trigonal Pb2K2Ge2O7 (space group P-3)
functional: r²SCAN+rVV10
bulk modulus: 47 GPa

lautite (CuAsS) (space group Pnma)
functional: r²SCAN+rVV10
bulk modulus: 80 GPa